According to MACE-MPA-0 (machine-learned potential), Na4Zn4SiCSe2 (space group I4mm, No. 107) has a highest zone-center phonon frequency of the computed cell of 464.6 cm⁻¹ and a mixing enthalpy with respect to P4mm Na2Zn2CSe and P4mm Na2Zn2SiSe of 4.352 meV atom⁻¹.

At the GGA-PBEsol level, GeO2 (space group P6_322, No. 182) shows a highest zone-center phonon frequency of the computed cell of 1033 cm⁻¹.

According to GFN1-xTB (tight binding), Al3GaAs4 (space group P-43m) has a highest zone-center phonon frequency of the computed cell of 340.0 cm⁻¹.

According to PET-OMAD-S (machine-learned potential), CsNaSe (space group F-43m) has a highest zone-center phonon frequency of the computed cell of 112.4 cm⁻¹.

According to DFT-LDA, SnSiGe2 (space group Cm) has a highest zone-center phonon frequency of the computed cell of 399.4 cm⁻¹.

According to GGA-PBE, In4SbAsP2 (space group P-42m, No. 111) has a highest zone-center phonon frequency of the computed cell of 277.6 cm⁻¹ and a mixing enthalpy with respect to P-43m In4AsP3 and P-43m In4Sb3As of 27.97 meV atom⁻¹.

According to PET-MAD-S 1.6 (machine-learned potential), CaAgP (space group P-62m, No. 189) has a highest zone-center phonon frequency of the computed cell of 259.5 cm⁻¹.

According to PET-MAD-S 1.6 (machine-learned potential), PbGe (space group F-43m, No. 216) has a highest zone-center phonon frequency of the computed cell of 188.8 cm⁻¹.